Simulation summary

gas-phase reaction Sc(OiPr)3 + H2O → Sc(OH)(OiPr)2 + iPrOH by PBE0-D3(BJ) (remark: not checked against measurements) -> reaction enthalpy ΔHr at T = 298 K 10.3 kJ/mol, ΔS(298 K, 1 bar) for the reaction 30 J/(mol K)
the gas-phase ligand exchange TiBr4 + AlH(CH3)2 → TiHBr3 + Al(CH3)2Br by ωB97M-V//ωB97X-D3(BJ) (remark: not checked against measurements) -> enthalpy change of the reaction at 298 K -9.9 kJ/mol, free enthalpy of reaction ΔrG at 100 °C and 1 bar -17.7 kJ/mol, free enthalpy of reaction ΔrG at 200 °C and 1 bar -20.2 kJ/mol, free enthalpy of reaction ΔrG at 300 °C and 1 bar -22.8 kJ/mol, free enthalpy of reaction ΔrG at 400 °C and 1 bar -25.4 kJ/mol
gas-phase reaction MoOCl4 + C6H5OH → Mo(OC6H5)(OH)Cl4, second reactant: a molecular model of a phenolic hydroxyl; surface modeled: an oxidised carbon mask, or a resist by ωB97M-V//ωB97X-D3(BJ) (remark: not checked against measurements) -> enthalpy change of the reaction at 298 K 39.0 kJ/mol, free enthalpy of reaction ΔrG at 100 °C and 1 bar 103.5 kJ/mol, free enthalpy of reaction ΔrG at 200 °C and 1 bar 121.7 kJ/mol, free enthalpy of reaction ΔrG at 300 °C and 1 bar 139.8 kJ/mol, free enthalpy of reaction ΔrG at 400 °C and 1 bar 157.7 kJ/mol
gas-phase reaction SiMe3(OMe) + H2O → SiMe3(OH) + MeOH by PBE0-D3(BJ) (remark: not checked against measurements) -> reaction enthalpy ΔHr at T = 298 K 3.9 kJ/mol, ΔS(298 K, 1 bar) for the reaction 15 J/(mol K)
gas-phase reaction InMe2(NHiPr) → InHMe2 + HN=CMe2 by r2SCAN-D4//PBE0-D3(BJ) (remark: not checked against measurements) -> reaction enthalpy ΔHr at T = 298 K 97.6 kJ/mol
gas-phase reaction Si(CH3)3(OC(CH3)(CHC(CH3)(O))) → Si(CH3)(OC(CH3)(CHC(CH3)(O))) + C2H6 by rev-vdW-DF2//PBE0-D3(BJ) (remark: not checked against measurements) -> reaction enthalpy ΔrH at T = 298 K 122.1 kJ/mol
gas-phase reaction Rh(Me-amd)(cod) + H2 → RhH(cod) + HMe-amd, Me-amd: N,N'-dimethylacetamidinato, cod: 1,5-cyclooctadiene by r2SCAN-D4//PBE0-D3(BJ) (remark: not checked against measurements) -> reaction enthalpy ΔHr at T = 298 K 142.7 kJ/mol
gas-phase reaction Al(CH3CH(CH3)O)(CH3)2 + SiH(OSiH3)3 → AlH(CH3CH(CH3)O)(CH3) + Si(CH3)(OSiH3)3, second reactant: a molecular model of a hydride; surface modeled: silica by PW6B95-D3(BJ)//ωB97X-D3(BJ) (remark: not checked against measurements) -> enthalpy change of the reaction at 298 K -13.6 kJ/mol
gas-phase reaction SeH(vinyl) → SeH2 + C2H2 by CCSD(T)//PBE0-D3(BJ) (remark: not checked against measurements) -> reaction enthalpy ΔHr at T = 298 K 128.5 kJ/mol
the gas-phase reaction Al(CH3CH(CH2)CH3)2(MeCp) → Al(MeCp) + CH3CH(CH3)CH2CH2CH(CH3)CH3 by r2SCAN-D4//PBE0-D3(BJ) (remark: not checked against measurements) -> reaction enthalpy ΔrH at T = 298 K 48.7 kJ/mol
gas-phase reaction Al(N(CH3)2)2Br → AlH(N(CH3)2)Br + CH3NCH2 by rev-vdW-DF2//PBE0-D3(BJ) (remark: not checked against measurements) -> reaction enthalpy ΔrH at T = 298 K 152.1 kJ/mol
gas-phase reaction AlH2(OH) → AlH + H2O by ωB97M-V//PBE0-D3(BJ) (remark: not checked against measurements) -> reaction enthalpy ΔHr at T = 298 K 248.4 kJ/mol, Gibbs free energy of reaction at 298 K and 1 bar 211 kJ/mol, Gibbs free energy of reaction at 500 K and 1 bar 187 kJ/mol, Gibbs free energy of reaction at 700 K and 1 bar 162 kJ/mol
gas-phase reaction AlH2(CH3CH(CH3)O) → AlH3 + CH3C(CH3)O by optB88-vdW//PBE0-D3(BJ) (remark: the same calculation in ωB97M-V missed its lab check) -> reaction enthalpy ΔrH at T = 298 K 177.9 kJ/mol
protonolysis reaction ZnCl2(g) + HI(g) → ZnClI(g) + HCl(g) by PBE0-D3(BJ)//ωB97X-D3(BJ) -> enthalpy change of the reaction at 298 K -26.1 kJ/mol
gas-phase reaction HfCp2Cl2 + cyclo[NHSiH2NHSiH2] → Hf(NHSiH2NHSiH2(cyclo[CHCHCHCHCH]))CpCl2, second reactant: a molecular model of a silazane ring of two Si; surface modeled: silicon nitride by PW6B95-D3(BJ)//ωB97X-D3(BJ) (remark: not checked against measurements; the new group bends back onto the metal, which a surface may not allow; a structure keeps a stray imaginary mode) -> enthalpy change of the reaction at 298 K 5.3 kJ/mol
gas-phase reaction SiH3(nPr) → SiH4 + propene by ωB97M(2)//PBE0-D3(BJ) (remark: not checked against measurements) -> reaction enthalpy ΔHr at T = 298 K 112.9 kJ/mol
gas-phase reaction AlH2(CH3CH(CH3)O) → AlH(CH3CH(CH3)O) + H by ωB97M-V//PBE0-D3(BJ) (remark: not checked against measurements) -> reaction enthalpy ΔrH at T = 298 K 360.2 kJ/mol
gas-phase reaction WF6 + SiH4 → WHF5 + SiH3F by ωB97M(2)//PBE0-D3(BJ) (remark: not checked against measurements) -> reaction enthalpy ΔHr at T = 298 K 48.4 kJ/mol
gas-phase reaction Pt(iPr-amd)2 + H2O → Pt(OH)(iPr-amd) + HiPr-amd, iPr-amd: N,N'-diisopropylacetamidinato by r2SCAN-D4//PBE0-D3(BJ) (remark: not checked against measurements) -> reaction enthalpy ΔHr at T = 298 K 115.2 kJ/mol
gas-phase reaction Hf(NHMe)(OMe)3 → HfH(OMe)3 + HN=CH2 by ωB97M-V//PBE0-D3(BJ) (remark: not checked against measurements) -> reaction enthalpy ΔHr at T = 298 K 191.1 kJ/mol, Gibbs free energy of reaction at 298 K and 1 bar 148 kJ/mol, Gibbs free energy of reaction at 500 K and 1 bar 116 kJ/mol, Gibbs free energy of reaction at 700 K and 1 bar 84 kJ/mol
the gas-phase reaction Hf(CH3O)3Cp + cyclo[NHSiH2NHSiH2] → Hf(NHSiH2NHSiH2(cyclo[CHCHCHCHCH]))(CH3O)3, second reactant: a molecular model of a silazane ring of two Si; surface modeled: silicon nitride by r2SCAN-D4//ωB97X-D3(BJ) (remark: not checked against measurements; the new group bends back onto the metal, which a surface may not allow; a structure keeps a stray imaginary mode) -> enthalpy change of the reaction at 298 K -25.0 kJ/mol
gas-phase reaction InH2(tBu) → InH3 + Me2C=CH2 by CCSD(T)//PBE0-D3(BJ) (remark: not checked against measurements) -> reaction enthalpy ΔHr at T = 298 K 72.3 kJ/mol
the gas-phase reaction Ta((CH3)3CN)(N(CH3)2)3 → Ta(N(CH3)2)3 + (CH3)3CN by PBE0-D3(BJ) (remark: not checked against measurements; a species has a lower, rearranged form) -> reaction enthalpy ΔrH at T = 298 K 585.5 kJ/mol, reaction entropy change, ΔSr, at 298 K and 1 bar 199 J/(mol K)
gas-phase reaction AlMe2(nBu) → AlHMe2 + C4H8, C4H8: 1-butene by ωB97M-V//PBE0-D3(BJ) (remark: not checked against measurements) -> reaction enthalpy ΔHr at T = 298 K 118.5 kJ/mol, Gibbs free energy of reaction at 298 K and 1 bar 67 kJ/mol, Gibbs free energy of reaction at 500 K and 1 bar 31 kJ/mol, Gibbs free energy of reaction at 700 K and 1 bar -5 kJ/mol